Within B2GP-PLYP-D3(BJ)//ωB97X-D3(BJ), the gas-phase dissociative electron attachment e⁻ + SiF3(NCO) → SiF2(NCO) + F⁻ (remark: not checked against measurements) is found to have a thermochemical threshold energy at 0 K of 3.59 eV.
the reaction SiCl2(NH2)(g) + e⁻ → SiCl2⁺(g) + NH2(g) + 2e⁻ was studied in r²SCAN-D4//ωB97X-D3(BJ) (remark: not checked against measurements), where its thermochemical threshold energy at 0 K equals 12.22 eV.
Within r²SCAN-D4//ωB97X-D3(BJ), the gas-phase dissociative electron attachment e⁻ + Al(acac)3 → Al(acac)2 + acac⁻ (acac: acetylacetonato) (remark: not checked against measurements) is found to have a thermochemical threshold energy at 0 K of 1.56 eV.
Within B2GP-PLYP-D3(BJ)//ωB97X-D3(BJ), the gas-phase dissociative ionization e⁻ + AlH(OSiMe3) → Al(OSiMe3) + H⁺ + 2 e⁻ (remark: not checked against measurements) is found to have a thermochemical threshold energy at 0 K of 14.98 eV.
the gas-phase dissociative ionization e⁻ + ZnEt(OMe) → Zn(OMe) + C2H5⁺ + 2 e⁻ was studied in ωB97M-V//ωB97X-D3(BJ) (remark: not checked against measurements), where its thermochemical threshold energy at 0 K equals 10.96 eV.
Within r²SCAN-D4//ωB97X-D3(BJ), the gas-phase dissociative electron attachment e⁻ + NbCl5(NH3) → NbCl4(NH3) + Cl⁻ (remark: not checked against measurements) is found to have a thermochemical threshold energy at 0 K of -0.36 eV.
Within B2GP-PLYP-D3(BJ)//ωB97X-D3(BJ), the reaction Te(SH)2(g) + e⁻ → Te(SH)(g) + SH⁻(g) (remark: not checked against measurements) is found to have a thermochemical threshold energy at 0 K of -0.04 eV.
the gas-phase ion-pair formation e⁻ + In(CH2SiMe3)Cl2 → In(CH2SiMe3)Cl⁺ + Cl⁻ + e⁻ was studied in ωB97M-V//ωB97X-D3(BJ) (remark: not checked against measurements), where its thermochemical threshold energy at 0 K equals 6.97 eV.
the gas-phase dissociative electron attachment e⁻ + CuF(NH2) → Cu(NH2) + F⁻ was studied in PBE0-D3(BJ)//ωB97X-D3(BJ) (remark: not checked against measurements; the double hybrid and the other functionals disagree), where its thermochemical threshold energy at 0 K equals 1.06 eV.
Within B2GP-PLYP-D3(BJ)//ωB97X-D3(BJ), the gas-phase dissociative ionization e⁻ + ZrCl4(NHMe2) → ZrCl4⁺ + HNMe2 + 2 e⁻ (remark: not checked against measurements) is found to have a thermochemical threshold energy at 0 K of 12.46 eV.
Within B2GP-PLYP-D3(BJ)//ωB97X-D3(BJ), the gas-phase reaction e + HfF2(NH2) → HfF(NH2) + F⁺ + 2e (remark: not checked against measurements; the spin-orbit correction may lower a closed shell slightly too much) is found to have a thermochemical threshold energy at 0 K of 24.11 eV.
Within PBE0-D3(BJ)//ωB97X-D3(BJ), the gas-phase dissociative electron attachment e⁻ + MoF2(OH) → MoF(OH)⁻ + F (remark: not checked against measurements; a ground state's spin is unsure) is found to have a thermochemical threshold energy at 0 K of 4.44 eV.